First-principles data

Calculations on C₁₂H₆HgI₂N₂O₂ (Cc, monoclinic) with r2SCAN+rVV10 yield a mean Bader charge on mercury atoms of 0.64 e, a mean Bader charge on carbon atoms of 0.35 e, a mean Bader charge on oxygen atoms of -1.15 e, a mean Bader charge on nitrogen atoms of -1.30 e, a mean Bader charge on hydrogen atoms of 0.12 e and a mean Bader charge on iodine atoms of -0.34 e. With r2SCAN, we obtain for CaCu₂ZnSi (Imm2, orthorhombic) a D(E_F) of 0.37 per eV per atom. Calculations on CoGaTeO₆ (C2/c, monoclinic) with r2SCAN+U yield a magnitude of the Co spin magnetic moment with spin-orbit coupling of 3.07 μ_B. With r2SCAN+U, we obtain for MgCrVO₄ (Imma, orthorhombic) an effective mass of electrons of 5.60 m₀. Calculations on Hf₂Ni₃Al₅ (Cmc2₁, orthorhombic) with r2SCAN yield a worst-axis resistivity scaling figure of merit ρ_0 × λ of 76.3 ×10⁻¹⁶ Ω m². Calculations on C₁₈H₁₀Cl₂N₄O₄ (P1̄, triclinic) with r2SCAN+rVV10 yield a convex hull distance ΔE_hull of 360 meV atom⁻¹, a cohesion energy of 5.26 eV atom⁻¹ and a ρ of 1.77 g/cm³. With r2SCAN, we obtain for CoPd₃Pt₄ (I4/mmm, tetragonal) an absorptive part of the interband relative permittivity at 3 eV of 13 and an absorptive part of the interband relative permittivity at 5 eV of 4.5. Calculations on Y₃Mg₃PtCuAu (P6̄, hexagonal) with r2SCAN yield an Y-site V_zz of 4.48 ×10²¹ V/m², an EFG asymmetry parameter η at the Y site of 0.11, a Mg-site V_zz of -0.33 ×10²¹ V/m², an EFG asymmetry parameter η at the Mg site of 0.59, a magnitude of the Mg quadrupole coupling constant of 1.57 MHz and a position of the highest-frequency peak in the magnesium NQR spectrum of 0.444 MHz. Calculations on LaY(PO₄)₂ (P3̄m1, trigonal) with r2SCAN yield a splitting of the top two valence bands of 0.04 eV. Calculations on GeS (Fddd) with r2SCAN yield a convex hull distance ΔE_hull of 139 meV atom⁻¹, a cohesion energy of 3.58 eV atom⁻¹ and a ρ of 4.04 g/cm³. In the lab, GeS (Pnma) shows a cohesive energy of 715 kJ/mol (heats of formation). In the lab, GeS (amorphous) shows a density of 3.31 g/cm³. With r2SCAN+U, we obtain for MoF3 (Pm-3m) a bulk elastic modulus of 102 GPa. With r2SCAN, we obtain for Sc₂GeS (R3̄m, rhombohedral) a Drude plasma frequency of 2.92 eV, an RMS Fermi velocity of 5.69 ×10⁵ m/s, a ρλ of 33.9 ×10⁻¹⁶ Ω m², a lowest Drude plasma frequency of 2.55 eV, a plasma frequency along the direction where it is highest of 3.09 eV and a ρλ product along the best axis of 30.5 ×10⁻¹⁶ Ω m². Calculations on Ba₄Sb₂SiS₁₁ (Cmc2₁, orthorhombic) with r2SCAN+rVV10 yield a 3p-projected electron count per S site in the occupied bands of 4.8 and a centroid of the occupied S 3p PDOS (E_VBM = 0) of -2.68 eV. With r2SCAN+rVV10, we obtain for RuI₂Br (Amm2, orthorhombic) a Bader volume averaged over Ru sites of 15.1 Å3, a Bader volume averaged over I sites of 38.3 Å3 and a Bader volume averaged over Br sites of 32.0 Å3. Calculations on δ-Pd2Al3 (P-3m1) with r2SCAN yield a spectral reflectance R(λ) at 450 nm of 39 %, a spectral reflectance R(λ) at 550 nm of 53 %, a spectral reflectance R(λ) at 633 nm of 54 % and a spectral reflectance R(λ) at 650 nm of 52 %. With HSE06, we obtain for SnTaS3 (Pnma) a computed band-gap energy (incl. SOC) of 0.00 eV. With r2SCAN shifted to the HSE06 gap, we obtain for LaBiCu2O2Te2 (P4mm) an ordinary-ray index of refraction at a wavelength of 589 nm of 3.78 and a c-axis refractive index at 589 nm of 3.66. Calculations on Cs₂RbNpF₈ (I4̄m2, tetragonal) with HSE06 yield a computed bandgap energy of 3.37 eV. With r2SCAN, we obtain for Sc₂Pd₅Au₅ (C2/m, monoclinic) a spectral reflectance R(λ) at 450 nm of 56 %, a spectral reflectance R(λ) at 550 nm of 54 %, a spectral reflectance R(λ) at 633 nm of 55 % and a spectral reflectance R(λ) at 650 nm of 55 %. Calculations on Ca₂Zn₄Ga₃Al (P4̄m2, tetragonal) with r2SCAN yield a volume-normalized absorption cross section of a small nanosphere in water (400–700 nm) of 14 μm²/μm³ and a volume-normalized absorption cross section of a small nanosphere in water (700–1350 nm) of 7.7 μm²/μm³. With r2SCAN+rVV10, we obtain for Ba₂MgAg₃Sb₄ (P4̄m2, tetragonal) a Bader volume averaged over Ba sites of 28.2 Å3, a Bader volume averaged over Mg sites of 7.6 Å3, a Bader volume averaged over Ag sites of 23.0 Å3 and a Bader volume averaged over Sb sites of 35.1 Å3. With r2SCAN, we obtain for weberite-type Y₃TaO₇ (C222₁, orthorhombic) an electron effective mass for density of states calculations of 1.7 m₀, a conduction-band effective DOS at room temperature of 5.6e+19 cm⁻³, an energy separation between the two lowest conduction bands of 0.08 eV, a m_h of 2.0 m₀, a hole density-of-states effective mass of 2.2 m₀ and an effective valence band density of states (300 K) of 8e+19 cm⁻³. Calculations on RbPbPS₄ (Pnma, orthorhombic) with r2SCAN+rVV10 yield an effective mass of electrons of 0.81 m₀. With r2SCAN, we obtain for LaRhSn2 (Cmcm) a Bader volume averaged over La sites of 24.2 Å3, a Bader volume averaged over Rh sites of 22.9 Å3 and a Bader volume averaged over Sn sites of 26.3 Å3. With r2SCAN, we obtain for Ga₃AlP₄ (I4̄2m, tetragonal) a 4s-projected electron count per Ga site in the occupied bands of 1.0, a centroid of the occupied Ga 4s PDOS (E_VBM = 0) of -7.09 eV, a 4p-projected electron count per Ga site in the occupied bands of 1.9, a 3p-projected electron count per Al site in the occupied bands of 1.7, a 3p-projected electron count per P site in the occupied bands of 3.8 and a centroid of the occupied P 3p PDOS (E_VBM = 0) of -2.89 eV. With r2SCAN+rVV10, we obtain for K₂UZr₂Se₆ (C2/m, monoclinic) a Bader volume averaged over K sites of 21.7 Å3, a Bader volume averaged over U sites of 21.4 Å3, a Bader volume averaged over Zr sites of 14.3 Å3 and a Bader volume averaged over Se sites of 36.1 Å3. With r2SCAN, we obtain for Ru₄Ga₃Al (Pmmm, orthorhombic) an elastic modulus c44 of 81.4 GPa, an elastic modulus c55 of 130 GPa and an elastic modulus c66 of 129 GPa. Calculations on KPb2(CO3)2F (P63/mmc) with r2SCAN+rVV10 yield a valence-band hole effective mass within the ab plane of 0.84 m₀ and a hole mass parallel to the c-axis of 2.3 m₀. Calculations on Rb₂LiAs (Cmcm, orthorhombic) with r2SCAN+rVV10 yield a formation enthalpy of -0.57 eV atom⁻¹. With r2SCAN, we obtain for Sc₄GaC₂S (P6̄m2, hexagonal) an absorptive part of the interband relative permittivity at 0.5 eV of 3.2, an absorptive part of the interband relative permittivity at 0.75 eV of 7.9, an absorptive part of the interband relative permittivity at 1 eV of 11, an absorptive part of the interband relative permittivity at 1.25 eV of 19, an absorptive part of the interband relative permittivity at 1.5 eV of 13 and an absorptive part of the interband relative permittivity at 2 eV of 11. With r2SCAN, we obtain for Pt₅Ge₂ (P4/mmm, tetragonal) an absorptive part of the interband relative permittivity at 0.5 eV of 8.5, an absorptive part of the interband relative permittivity at 0.75 eV of 12, an absorptive part of the interband relative permittivity at 1 eV of 21, an absorptive part of the interband relative permittivity at 1.25 eV of 41, an absorptive part of the interband relative permittivity at 1.5 eV of 47 and an absorptive part of the interband relative permittivity at 2 eV of 47. With r2SCAN, we obtain for Mg₃CrPt₁₂ (P4/mmm, tetragonal) a 3d-projected electron count per Cr site in the occupied bands of 4.9, a DOS-weighted average of E − E_F over occupied Cr 3d states of -2.11 eV, a 5d-projected electron count per Pt site in the occupied bands of 9.0 and a DOS-weighted average of E − E_F over occupied Pt 5d states of -3.42 eV.